DFT results

Calculations on Ge (P4_2/mnm) with HSE06 (remark: doubtful: it includes the strain energy of another functional's geometry) yield a ΔE vs. the cubic diamond phase of 102.8 meV per atom.